Task: estimate the G0W0@ωB97X-D3(BJ)//ωB97X-D3(BJ) result for gaseous GaF3(NHMe2) (name: (dimethylamine)trifluorogallium) (remark: not checked against measurements).
Answer: binding energy of occupied level 14, counted from the highest, with levels of like energy grouped 26.9 eV, binding energy of occupied level 15, counted from the highest, with levels of like energy grouped 30.6 eV and binding energy of occupied level 16, counted from the highest, with levels of like energy grouped 35.1 eV